DFT results

When Rb$_{3}$BrI$_{2}$ (P$\bar{3}$m1, #164) is calculated with SevenNet-l3i5 (machine-learned potential), the softest optical mode frequency at q = 0 (negative if unstable) is 34.43 cm-1.
When Na$_{2}$GeBr$_{4}$ (Cmmm, #65) (keeping the Na$_{2}$SnBr$_{4}$ lattice) is calculated with PBEsol, the softest optical mode frequency at q = 0 (negative if unstable) is -49.43 cm-1, the average high-frequency dielectric constant is 3.642 and the long-wavelength refractive index n$_{∞}$ averaged over polarisation directions is 1.909.
When ScCd3AlO6 (R3m) (at 16 GPa) is calculated with PBEsol, the softest optical mode frequency at q = 0 (negative if unstable) is -46.28 cm-1.
When VMoS$_{2}$Se$_{2}$ (P3m1, #156) (1 GPa) is calculated with rVV10, the softest optical mode frequency at q = 0 (negative if unstable) is 28.94 cm-1.
When Cd$_{3}$S$_{2}$Te (R3m, #160) is calculated with r²SCAN, the softest optical mode frequency at q = 0 (negative if unstable) is 28.49 cm-1, the isotropic average of the lattice thermal conductivity tensor at room temperature is 4.585 W/m-K, the lattice thermal conductivity κ$_{⊥}$ (normal to c) at room temperature is 5.146 W/m-K, the κ$_{ph}$ ∥ c at room temperature is 3.463 W/m-K and the lattice thermal conductivity (κ$_{xx}$ + κ$_{yy}$ + κ$_{zz}$)/3 at room temperature with one isotope per element is 4.675 W/m-K.
When Ta$_{2}$YLaO$_{8}$ (P2, #3) (-1.2% biaxial strain parallel to (001)) is calculated with PBEsol, the softest optical mode frequency at q = 0 (negative if unstable) is 111.2 cm-1, the average high-frequency dielectric constant is 4.754 and the long-wavelength refractive index n$_{∞}$ averaged over polarisation directions is 2.180.
When Rb$_{2}$SCl$_{6}$ (Fm$\bar{3}$m, #225) is calculated with PBEsol, the softest optical mode frequency at q = 0 (negative if unstable) is 53.87 cm-1, the average high-frequency dielectric constant is 3.738, the long-wavelength refractive index n$_{∞}$ averaged over polarisation directions is 1.933 and the birefringence (n$_{e}$ − n$_{o}$) is 0.000.
We ran r2SCAN+D3(BJ) on H$_{2}$SeCl (P1, #1) (2 GPa) and found that its softest optical mode frequency at q = 0 (negative if unstable) is 41.58 cm-1.